{"compound": "SnPt3S8", "space_group": "P-3m1, No. 164", "system": "ultrathin sheet, 2 monolayers", "method": "LDA", "ionization potential [eV]": 5.8}
{"compound": "TlSe-type TlInS2", "space_group": "I4/mcm", "system": "(100) surface, 7.7 Å film", "method": "PBEsol", "ionization potential [eV]": 6.0}
{"compound": "ScAlPAs (100)", "space_group": "Pmn21, No. 31", "system": "8.2-Å-thick slab", "method": "PBE", "remark": "doubtful: the cells may differ in a second way, such as a distortion that only some of them made, so their differences needn't come from the stated change", "ionization potential [eV]": 4.6}
{"compound": "PbSn4Se5 (100)", "space_group": "I4/mmm, No. 139", "system": "8.5-Å-thick slab", "method": "PBEsol", "ionization potential [eV]": 4.5}
{"compound": "LiScS2 (11-20)", "space_group": "R-3m, No. 166", "system": "5.5-Å-thick slab", "method": "PBEsol", "ionization potential [eV]": 4.9}
{"compound": "4H-Ge (0001)", "space_group": "P63/mmc, No. 194", "system": "19.7 Å slab, dangling bonds saturated with H", "method": "HSEsol", "ionization potential [eV]": 4.7}
{"compound": "1T-Sc2CCl2", "space_group": "P-3m1, No. 164", "system": "ultrathin sheet, 3 monolayers", "method": "HSEsol", "ionization potential [eV]": 6.4}
{"compound": "GaAlS3 (100)", "space_group": "C2/m, No. 12", "system": "15.1-Å-thick slab", "method": "PBEsol", "ionization potential [eV]": 6.3}